clean GaN(000-1)-2×2 with Ga adatoms, reaction PH3(g) → PH2* + H* (dissociative adsorption; PH2 goes to the Ga adatom and H to the N rest atom) at an adatom and the nearest rest atom (bare Ga and bare N), 1.05 nm² cell / r2SCAN+rVV10 / bond distance of the new P-Ga bond in the product state: 2.30 Å / bond distance of the new H-N bond in the product state: 1.02 Å